Simulation summary

| crystal | space group | theory | lowest optical phonon at the zone centre (negative if imaginary) [cm⁻¹] |
|---|---|---|---|
| Au5Cu3 | I4mm | PBEsol | 60.06 |
| NiPtRu2Si4 | Amm2 | PET-OMat-S (machine-learned potential) | 89.89 |